Computed values

[transition-state theory on PBE0-D3(BJ) on r²SCAN+rVV10 geometries] Si₂₂C₂₂O₃₃H₆₆ supercell representing low-k OSG (SiCOH) with one terminal methyl per Si, one NH3 molecule (remark: not checked against measurements; the glass is a bond-switching model; uncertain by an order of magnitude or more; a real film may be far more permeable; in some cells what the saddle joins is unconfirmed, or the barrier is only a lower bound for its path, or a lower path may be missing, or one of the path's saddles is unconfirmed, so the barrier may be too low, or the top is approximate, as no saddle converged, or the gas only turns or shifts at the saddle): log10 of the permeability in mol/(m s Pa) (dilute gas, 25 °C, median over 5 cells) = -16.2, log10 of the permeability in mol/(m s Pa) (dilute gas, 200 °C, median over 5 cells) = -15.5, log10 of the permeability in mol/(m s Pa) (dilute gas, 400 °C, median over 5 cells) = -15.2
[r²SCAN+rVV10] substrate-free alpha-Al₂O₃ film (R3̄c corundum) with (112̄0) orientation and 6 layers of cations, indexed with a = 4.8 Å, b = 4.8 Å, c = 13.0 Å, coverage of 4 H₂O per 36 Å² on each surface (remark: not checked against measurements; some molecules are loosely bound and turn easily; sensitive to the arrangement of H): change from the bulk in the spacing between cation layers 1 and 2 (counted from the face with the higher vacuum level) = 0.2 %, change from the bulk in the spacing between cation layers 2 and 3 (counted from the face with the higher vacuum level) = 0.0 %, change from the bulk in the spacing between cation layers 3 and 4 (counted from the face with the higher vacuum level) = 0.0 %, change from the bulk in the spacing between cation layers 4 and 5 (counted from the face with the higher vacuum level) = 0.0 %, change from the bulk in the spacing between cation layers 5 and 6 (counted from the face with the higher vacuum level) = 0.3 %
[r²SCAN-D4//ωB97X-D3(BJ)] gas-phase dissociative ionization e⁻ + SnMe3F → SnMe3⁺ + F + 2 e⁻ (remark: not checked against measurements): thermochemical threshold energy at 0 K = 11.68 eV
[PBEsol ΔSCF on r²SCAN+rVV10 geometries] amorphous HfO₂ with a surface OH density of 6.7 nm⁻², surface O atom (bonded to 2 H and Hf; donating an H bond to Cl, donating an H bond to O; 0.1 Å below the adsorbate-free surface's top heavy atom) beside reacted Si2Cl6 (split into Cl5Si2 (on O) and Cl (with no bond to the surface)), at a coverage of 0.84/nm² (remark: its lab check passed, but had no case like this; one small patch, and a learned potential made the glass; other products may be lower): core-level O 1s binding energy (from the vacuum level of the adsorbate-free surface, calibrated to one measured line) = 537.66 eV, core-level O 1s binding-energy shift (relative to the substrate's own line) = 3.15 eV
[r²SCAN-D4//ωB97X-D3(BJ)] gas-phase dissociation Rh(acac)(chd) → Rh(acac) + chd, acac: acetylacetonato, chd: 1,3-cyclohexadiene (remark: not checked against measurements; a ground state's spin is unsure): bond dissociation energy at 0 K = 3.49 eV
[DD-PBE0 on HSE06 geometries] wurtzite AlN (P63mc), N on Al's site, charge +1, spin 1/2, about Cs symmetry, nucleus: N with 3 N at 1.44 to 1.45 Å, part of the defect and with the most spin: isotropic ¹⁴N hyperfine coupling a = 97.2 MHz, axial ¹⁴N hyperfine coupling b (A∥ = a + 2b) = 34.4 MHz, quadrupole coupling eQVzz/h of ¹⁴N = -4.63 MHz, net spin on the atom (in its Voronoi cell) = 0.541 electrons
[HSE06 ΔSCF on r²SCAN+rVV10 geometries] bare m-ZrO₂(1̄11) surface, surface Zr atom (bonded to 6 O, and to O of the adsorbate; 1.4 Å below the adsorbate-free surface's top heavy atom; one of 2 alike) beside reacted hexafluoroacetylacetone (enol) (split into C5HF6O2 (on Zr) and H (on O)), at a coverage of 0.75/nm² (remark: its lab check passed, but had no case like this; other products may be lower; less sure for a transition metal in a compound): core-level Zr 3d5/2 binding-energy shift (relative to the substrate's own line) = 0.12 eV
[rev-vdW-DF2] reaction Ni(CH3N(CH3)CH2CHN(CH3)CH3)* → Ni* + CH3N(CH3)CH2CHN(CH3)CH3* on Ni-terminated δ-Ni2Si(100) (axes b < a < c) (remark: this method missed its lab check): activation barrier from the adsorbed reactant = 0.76 eV